{"formula": "monoclinic AgCuO2", "sg": "#14", "case": "(010)-oriented surface, slab thickness = 9.8 Å", "xc": "PET-OMat-S (machine-learned potential)", "surface energy per unit area [J m⁻²]": 0.88}
{"formula": "Ca2NiAuN", "sg": "P4/mmm", "case": "neutral Ca vacancy, 30-atom cell", "xc": "r²SCAN", "largest displacement of a host atom [Å]": 0.180}
{"formula": "monoclinic As2Sb2Se3", "sg": "#12", "xc": "r2SCAN+rVV10", "atomic volume [Å³/atom]": 25.5}
{"formula": "CsLiTlBi", "sg": "R3m", "case": "(11-20) surface, 9.8 Å film", "xc": "HSE06", "mean distance to the closest neighbouring atom [Å]": 3.121, "film thickness measured between the outermost atomic centers [Å]": 7.841, "minimum interatomic distance [Å]": 2.737}
{"formula": "monoclinic TaW4S8Se2", "sg": "#8", "case": "nanosheet, 1 monolayer", "xc": "r2SCAN+D3(BJ)-ATM", "density of states within about 0.2 eV of the Fermi energy [states/eV per atom]": 0.219}
{"formula": "WMoPt4", "case": "(110) film, about 8 Å thick, with Fe for the outermost Mo", "xc": "HSE06", "computed energy gap [eV]": 0.00}
{"formula": "orthorhombic ordered In0.4Ga0.6Sb", "sg": "#22", "case": "point defect As_Sb (next to 4 Ga and 2 Sb), site fraction 1/15", "xc": "r²SCAN", "density of states within about 0.4 eV of the Fermi energy [states/eV per atom]": 0.383}
{"formula": "rhombohedral LiSc2NbO6", "sg": "#146", "case": "point defect Pb_Li, site fraction 1/4", "xc": "AK13", "net spin magnetic moment per cell [μB]": 1, "largest atomic spin magnetic moment [μB]": 0.664}
{"formula": "hexagonal CsNiBr3 (cesium nickel bromide)", "sg": "#194", "case": "neutral point defect H_i, 30-atom supercell", "xc": "r2SCAN+rVV10", "net spin magnetic moment per cell [μB]": 11, "largest atomic spin magnetic moment [μB]": 1.552}
{"formula": "tetragonal RuRh4Al5", "sg": "#123", "case": "(101)-oriented surface, slab thickness = 8.7 Å", "xc": "optPBE-vdW", "density of states within about 0.2 eV of the Fermi energy [states/eV per atom]": 0.500}
{"formula": "Hf2TiVN4", "sg": "R-3m", "case": "O substituting for N (next to 3 Hf and 3 V), 6.25% O", "xc": "PBEsol", "unit-cell parameter a [Å]": 3.091, "cell length c [Å]": 29.71, "mean dopant-site bond length (CN = 6) [Å]": 2.279, "volumetric strain based on volume per atom [%]": 0.546}
{"formula": "tetragonal Co3GaAl2", "sg": "#123", "case": "point defect Pb_Ga, site fraction 1/4", "xc": "MACE-MPA-0 (machine-learned potential)", "substitution energy [eV]": 2.95}
{"formula": "monoclinic HfMnO4", "sg": "#13", "case": "neutral point defect V_O (next to 1 Hf and 2 Mn), 24-atom supercell", "xc": "r²SCAN", "remark": "not the ground state", "net spin magnetic moment per cell [μB]": 14, "largest atomic spin magnetic moment [μB]": 3.253}
{"formula": "TiNb3C3", "sg": "R3m", "case": "neutral Ti vacancy, 28-atom cell, from the pure elements", "xc": "HSE06", "remark": "doubtful: it includes the strain energy of another functional's geometry", "E_f [eV]": 5.41}
{"formula": "hexagonal Au3Cu", "sg": "#194", "case": "(0001)-oriented surface, slab thickness = 11.7 Å", "xc": "HSE06", "computed energy gap [eV]": 0.00, "experimental value": "bulk Au3Cu (ordered L1_2, Pm-3m): band gap = 0 eV (metallic, no gap)"}
{"formula": "tetragonal SrAg2GeSi", "sg": "#107", "case": "point defect Al_Si, site fraction 1/5", "xc": "r²SCAN", "density of states within about 0.4 eV of the Fermi energy [states/eV per atom]": 0.327}